formula	space group	case	theory	remark	lowest zone-center optical phonon frequency (negative if imaginary) [cm^-1]
HgCd2S2Se	Imm2, #44	-	Stillinger-Weber (force field)	-	77.45
Co2Ni	P4/nmm, #129	-	MACE-MPA-0 (machine-learned potential)	-	108.1
2H-WSe2	-	-2.4% uniaxial strain parallel to [0001]	optB88-vdW	-	25.79
CoNi3	P4/mmm, #123	-	PET-OMat-S (machine-learned potential)	-	203.2
ZrMoN2	R-3m	-	PET-OMat-S (machine-learned potential)	-	95.97
CdZnSe2	R3m, #160	+2% equibiaxial strain in (0001)	DFT-LDA	-	42.00
W2MoN3	P-6m2	+1% biaxial strain in the (0001) plane	PET-MAD-S 1.6 (machine-learned potential)	-	61.62
Na2Ge2Cl3Br3	P-4m2	-	SevenNet-l3i5 (machine-learned potential)	-	-155.7
wurtzite SiGe	P63mc, #186	-	WC	-	65.54
willemite-II Si3N4	I-43d, #220	-	DFT-LDA	-	276.9
2H-WS2	P63/mmc	-2.25% uniaxial strain along [11-20]	GFN1-xTB (tight binding)	doubtful: it relaxed to a cell whose proportions differ from the given one's by over 8%	22.19
CoNi4Si10	R-3m	-	SevenNet-0 (machine-learned potential)	-	36.21
TlAgI2	P4/mmm, #123	-	RPBE	-	-53.86
MnI2	-	sheet	LDA+U	-	64.66
GeBi4Te7	P-3m1	-	GFN1-xTB (tight binding)	-	-152.5
L10 NiFe	-	-3% equibiaxial strain in (001)	EAM (force field)	-	347.4